Simulation summary

1. clean (110) surface of tungsten, HfCl4 adsorbed on a full inhibitor layer of 2,2,6,6-tetramethyl-3,5-heptanedione (enol) (bound by Hthd → C11H19O2* + ½ H2; 1.3 per nm²), less one molecule per cell,, A = 1.48 nm² per cell: transition-state theory on r2SCAN+rVV10 (remark: not checked against measurements; with estimated vibrations) molecular desorption activation energy from the local Arrhenius slope at 250 °C 3.22 eV, log10 of the prefactor of molecular desorption in s⁻¹ at 250 °C 18.3, log10 of the molecular desorption rate constant in s⁻¹ at 150 °C -20.0, log10 of the molecular desorption rate constant in s⁻¹ at 250 °C -12.7, log10 of the molecular desorption rate constant in s⁻¹ at 350 °C -7.7
2. amorphous SiO2 with 4.1 OH per nm², tetrakis(dimethylamido)hafnium adsorbed on a full inhibitor layer of benzotriazole (bound by benzotriazole + OH* → C6H4N3* + H2O; 2.1 per nm²), less one molecule per cell,, 1.45 nm² cell: transition-state theory on r2SCAN+rVV10 (remark: not checked against measurements; one patch of a glass that a learned potential made; the reference layer relaxed to a lower form; the slab has a lower form; with estimated vibrations) molecular desorption activation energy from the local Arrhenius slope at 250 °C 0.89 eV, log10 of the prefactor of molecular desorption in s⁻¹ at 250 °C 20.8, log10 of the molecular desorption rate constant in s⁻¹ at 150 °C 10.1, log10 of the molecular desorption rate constant in s⁻¹ at 250 °C 12.2
3. amorphous WO₃ with 4.1 × 10¹⁴ OH/cm² (model of W native oxide), H2O adsorbed on a full inhibitor layer of butanethiol (bound by BuSH + OH* → C4H9S* + H2O; 4.1 per nm²), A = 1.46 nm² per cell: transition-state theory on HSE06-D3(BJ)//r2SCAN+rVV10 (remark: r2SCAN+rVV10 missed its lab check on layers' densities and losses; one patch of a glass that a learned potential made) molecular desorption activation energy from the local Arrhenius slope at 250 °C 0.30 eV, log10 of the molecular desorption rate constant in s⁻¹ at 150 °C 11.2, log10 of the molecular desorption rate constant in s⁻¹ at 250 °C 11.9, log10 of the molecular desorption rate constant in s⁻¹ at 350 °C 12.4, log10 of the molecular desorption rate constant in s⁻¹ at 450 °C 12.7
4. amorphous TiO₂ surface bearing 4.1 OH groups per nm², MoCl5 adsorbed on a full inhibitor layer of aniline (bound by aniline + OH* → C6H6N* + H2O; 2.7 per nm²), less one molecule per cell,, A = 1.46 nm² per cell: transition-state theory on HSE06-D3(BJ)//r2SCAN+rVV10 (remark: not checked against measurements; one patch of a glass that a learned potential made; with estimated vibrations) molecular desorption activation energy from the local Arrhenius slope at 400 °C 1.93 eV, log10 of the molecular desorption rate constant in s⁻¹ at 250 °C -0.1, log10 of the molecular desorption rate constant in s⁻¹ at 400 °C 4.1, log10 of the molecular desorption rate constant in s⁻¹ at 550 °C 6.7
5. a-Si₃N₄ surface bearing 4.3 NH₂ groups and 4.3 NH groups per nm², isopropoxodimethylaluminium adsorbed, A = 1.16 nm² per cell: transition-state theory on r2SCAN+rVV10 (remark: not checked against measurements; one patch of a glass that a learned potential made; the slab has a lower form) molecular desorption activation energy from the local Arrhenius slope at 250 °C 1.87 eV, log10 of the prefactor of molecular desorption in s⁻¹ at 250 °C 20.4, log10 of the molecular desorption rate constant in s⁻¹ at 150 °C -1.9, log10 of the molecular desorption rate constant in s⁻¹ at 250 °C 2.3, log10 of the molecular desorption rate constant in s⁻¹ at 350 °C 5.2, log10 of the molecular desorption rate constant in s⁻¹ at 450 °C 7.3
6. monoclinic ZrO₂(-111), hydroxylated (4.5 bridging OH per nm²), MoO2Cl2 adsorbed on a full inhibitor layer of aniline (bound by aniline + OH* → C6H6N* + H2O; 2.3 per nm²), less one molecule per cell,, A = 1.33 nm² per cell: transition-state theory on r2SCAN+rVV10 (remark: not checked against measurements; with estimated vibrations) molecular desorption activation energy from the local Arrhenius slope at 400 °C 2.09 eV, log10 of the prefactor of molecular desorption in s⁻¹ at 400 °C 18.7, log10 of the molecular desorption rate constant in s⁻¹ at 250 °C -1.5, log10 of the molecular desorption rate constant in s⁻¹ at 400 °C 3.0, log10 of the molecular desorption rate constant in s⁻¹ at 550 °C 5.9
7. amorphous HfO₂ surface bearing 6.7 OH groups per nm², CF3C2H4SH adsorbed, A = 1.19 nm² per cell: transition-state theory on rev-vdW-DF2//r2SCAN+rVV10 (remark: not checked against measurements; one patch of a glass that a learned potential made) molecular desorption activation energy from the local Arrhenius slope at 250 °C 0.81 eV, log10 of the molecular desorption rate constant in s⁻¹ at 150 °C 9.1, log10 of the molecular desorption rate constant in s⁻¹ at 250 °C 10.9, log10 of the molecular desorption rate constant in s⁻¹ at 350 °C 12.1, log10 of the molecular desorption rate constant in s⁻¹ at 450 °C 13.0
8. bare Pt(111), tricarbonyl(trimethylenemethane)ruthenium adsorbed on a full inhibitor layer of trimethoxy(propyl)silane (bound by Si(nPr)(OMe)3 → SiC6H15O3* + ½ H2; 1.8 per nm²), less one molecule per cell,, 1.67 nm² cell: transition-state theory on rev-vdW-DF2//r2SCAN+rVV10 (remark: not checked against measurements; with estimated vibrations) molecular desorption activation energy from the local Arrhenius slope at 250 °C 3.14 eV, log10 of the molecular desorption rate constant in s⁻¹ at 150 °C -18.5, log10 of the molecular desorption rate constant in s⁻¹ at 250 °C -11.4, log10 of the molecular desorption rate constant in s⁻¹ at 350 °C -6.5
9. clean (0001) surface of ruthenium, tetrakis(dimethylamido)hafnium adsorbed on a full inhibitor layer of 1,3-dimethylimidazol-2-ylidene (bound by IMe → C5H7N2* + ½ H2; 3.8 per nm²), less one molecule per cell,, A = 1.57 nm² per cell: transition-state theory on rev-vdW-DF2//r2SCAN+rVV10 (remark: not checked against measurements; with estimated vibrations) molecular desorption activation energy from the local Arrhenius slope at 250 °C 0.74 eV, log10 of the molecular desorption rate constant in s⁻¹ at 150 °C 10.3, log10 of the molecular desorption rate constant in s⁻¹ at 250 °C 12.0, log10 of the molecular desorption rate constant in s⁻¹ at 350 °C 13.1
10. clean (110) surface of molybdenum, trimethylgallium adsorbed on a full inhibitor layer of (dimethylamino)trimethylsilane (bound by SiMe3(NMe2) → SiC5H14N* + ½ H2; 2.0 per nm²), A = 1.54 nm² per cell: transition-state theory on r2SCAN+rVV10 (remark: not checked against measurements; it binds more strongly between the inhibitors; rates may be too high at low temperature; with estimated vibrations) molecular desorption activation energy from the local Arrhenius slope at 250 °C 0.34 eV, log10 of the prefactor of molecular desorption in s⁻¹ at 250 °C 16.1, log10 of the molecular desorption rate constant in s⁻¹ at 150 °C 12.1, log10 of the molecular desorption rate constant in s⁻¹ at 250 °C 12.8
11. adsorbate-free amorphous Al₂O₃, bis(ethylcyclopentadienyl)ruthenium adsorbed, A = 1.11 nm² per cell: transition-state theory on optB88-vdW//r2SCAN+rVV10 (remark: not checked against measurements; includes a rearrangement of the surface; one patch of a glass that a learned potential made) molecular desorption activation energy from the local Arrhenius slope at 250 °C 1.75 eV, log10 of the molecular desorption rate constant in s⁻¹ at 150 °C -2.4, log10 of the molecular desorption rate constant in s⁻¹ at 250 °C 1.6, log10 of the molecular desorption rate constant in s⁻¹ at 350 °C 4.3, log10 of the molecular desorption rate constant in s⁻¹ at 450 °C 6.2
12. clean (111) surface of copper, WCl5 adsorbed, A = 0.88 nm² per cell: transition-state theory on r2SCAN+rVV10 molecular desorption activation energy from the local Arrhenius slope at 250 °C 2.72 eV, log10 of the prefactor of molecular desorption in s⁻¹ at 250 °C 17.6, log10 of the molecular desorption rate constant in s⁻¹ at 150 °C -14.8, log10 of the molecular desorption rate constant in s⁻¹ at 250 °C -8.6, log10 of the molecular desorption rate constant in s⁻¹ at 350 °C -4.4, log10 of the molecular desorption rate constant in s⁻¹ at 450 °C -1.4